monoclinic Au3BiTe4 [C2/m, no. 12] | DFT-r2SCAN | formation energy per atom: -0.1 eV per atom